compound, space group, system, theory, result
CsK2ScP2O8, P-3m1, +2.4% [11-20] uniaxial strain, r²SCAN+rVV10, strain energy per atom 3.608 meV/atom; axial stress under uniaxial loading (tensile positive) 3.334 GPa
KSbS2, C2/c, -1.5% [010] uniaxial strain, GGA-PBEsol, strain energy per atom 0.265 meV/atom; axial stress under uniaxial loading (tensile positive) -0.202 GPa
LiLa2AuO2Se2, P-4m2, "+2.4% biaxial strain parallel to (001), zero out-of-plane strain", GGA-PBEsol, strain energy per atom 12.41 meV/atom; avg. in-plane stress (+ = tension) 4.202 GPa
cubic InN, -, "+1.6% biaxial strain parallel to (001), zero out-of-plane strain", optB88-vdW, strain energy per atom 6.151 meV/atom; avg. in-plane stress (+ = tension) 3.940 GPa
PtSnSeS2, C2/m, "-2.25% biaxial strain in the (010) plane, other dimensions held", rVV10, strain energy per atom 4.960 meV/atom; avg. in-plane stress (+ = tension) -1.517 GPa
PtBiTe, Pmn21, +2.4% [001] uniaxial strain, PET-OMAD-S (machine-learned potential), strain energy per atom 3.166 meV/atom; axial stress under uniaxial loading (tensile positive) 1.673 GPa
AlBN2, P-4m2, +0.75% shear deformation between [100] and [001], GGA-PBEsol, strain energy per atom 0.298 meV/atom; shear stress τ 1.591 GPa
Pb5SSe3Te, I4mm, -0.75% [001] uniaxial strain, r2SCAN meta-GGA, strain energy per atom 0.284 meV/atom; axial stress under uniaxial loading (tensile positive) -0.411 GPa
CdHg5Te6, P3m1, "+1.6% [0001] uniaxial strain, lateral dimensions fixed", GGA-PBEsol, strain energy per atom 1.866 meV/atom; axial stress under uniaxial loading (tensile positive) 1.082 GPa
Mg2CdHgSe4, Pm, "biaxial ε_∥ = +1%, (100) plane", r2SCAN meta-GGA, strain energy per atom 1.096 meV/atom; avg. in-plane stress (+ = tension) 0.602 GPa
ZnSiN2, R-3m, +0.5% [11-20] uniaxial strain, r2SCAN meta-GGA, strain energy per atom 0.312 meV/atom; axial stress under uniaxial loading (tensile positive) 2.445 GPa
Cu2InGaSe2S2, Fmm2, -1.5% [010] uniaxial strain, GGA-PBEsol, strain energy per atom 1.412 meV/atom; axial stress under uniaxial loading (tensile positive) -1.431 GPa
WMo2Cr, F-43m, "-2.25% biaxial strain parallel to (001), zero out-of-plane strain", HSE06 hybrid DFT, strain energy per atom 33.21 meV/atom; avg. in-plane stress (+ = tension) -17.69 GPa
InAlP2, P3m1, "biaxial ε_∥ = +1.5%, (0001) plane", DFT-LDA, strain energy per atom 4.910 meV/atom; avg. in-plane stress (+ = tension) 2.442 GPa
IrRhZnGa, F-43m, "biaxial ε_∥ = -3%, (110) plane", MACE-MPA-0 (machine-learned potential), strain energy per atom 30.79 meV/atom; avg. in-plane stress (+ = tension) -12.90 GPa
Cs4TlCl5, I4, -2.4% [100] uniaxial strain, r2SCAN meta-GGA, strain energy per atom 1.437 meV/atom; axial stress under uniaxial loading (tensile positive) -0.459 GPa
Cd2Sn2P3Sb, C2, "biaxial ε_∥ = +1.5%, (010) plane", r2SCAN meta-GGA, strain energy per atom 2.941 meV/atom; avg. in-plane stress (+ = tension) 1.117 GPa
ZnSiO3 ilmenite, -, "-2.25% [1-100] uniaxial strain, lateral dimensions fixed", rigid-ion Morse (force field), strain energy per atom 5.902 meV/atom; axial stress under uniaxial loading (tensile positive) -9.620 GPa
Cu2AlBSe4, I-4, +3% [001] uniaxial strain, vdW-DF3-opt1, strain energy per atom 3.505 meV/atom; axial stress under uniaxial loading (tensile positive) 2.144 GPa
delafossite AgAlO2, R-3m, "biaxial ε_∥ = -0.75%, (10-10) plane", PET-MAD-S 1.6 (machine-learned potential), strain energy per atom 1.579 meV/atom; avg. in-plane stress (+ = tension) -3.148 GPa
Mg2SeTe, R3m, "-3.6% biaxial strain parallel to (0001), zero out-of-plane strain", r2SCAN meta-GGA, strain energy per atom 26.01 meV/atom; avg. in-plane stress (+ = tension) -4.153 GPa
Na2ThP2, P-3m1, +3% [0001] uniaxial strain, GGA-PBEsol, strain energy per atom 2.957 meV/atom; axial stress under uniaxial loading (tensile positive) 1.259 GPa
Pb3Sn3Se2Te4, C2/m, "biaxial ε_∥ = +1.5%, (010) plane", r2SCAN meta-GGA, strain energy per atom 3.121 meV/atom; avg. in-plane stress (+ = tension) 1.003 GPa
PbSnSSe, P2/m, -1% [100] uniaxial strain, r²SCAN+rVV10, strain energy per atom 0.381 meV/atom; axial stress under uniaxial loading (tensile positive) -0.473 GPa